First-principles data

YPtCuGa2 [P4/nmm] was studied in DFT (r2SCAN), where its ε′(633 nm) equals -9.2 and its optical dielectric constant (imaginary part, 633 nm) equals 13.

Within DFT (r2SCAN), hexagonal LiScGe [#189] is found to have an ε′(633 nm) of 9.4 and an optical dielectric constant (imaginary part, 633 nm) of 25.

W2Fe [I4/mcm] was studied in DFT (r2SCAN), where its ε′(633 nm) equals 7.9 and its optical dielectric constant (imaginary part, 633 nm) equals 35.

orthorhombic La$_{2}$Pt$_{3}$As [#69] was studied in DFT (r2SCAN), where its ε′(633 nm) equals 1.4 and its optical dielectric constant (imaginary part, 633 nm) equals 20.